MnFeO2(OH)2 (space group Pmn21); r2SCAN; formation enthalpy -1.56 eV atom⁻¹
LaMnRuO6 (space group P312); r2SCAN+U; formation enthalpy -2.23 eV atom⁻¹
intermetallic Zr3Co4Sn (space group I41/amd); r2SCAN; formation enthalpy -0.33 eV atom⁻¹
HgAuSBr (space group Pmma); HSE06+D3; formation enthalpy -0.17 eV atom⁻¹
CrAsO3 (space group Pnma); PBE; formation enthalpy -1.43 eV atom⁻¹
GaHf4Se8 (space group F-43m); PBE; formation enthalpy -1.15 eV atom⁻¹
sulfur tetrabromide (SBr4) (space group Fdd2); r2SCAN+rVV10; formation enthalpy 0.05 eV atom⁻¹
LaB3O6 (space group P21); r2SCAN; formation enthalpy -2.97 eV atom⁻¹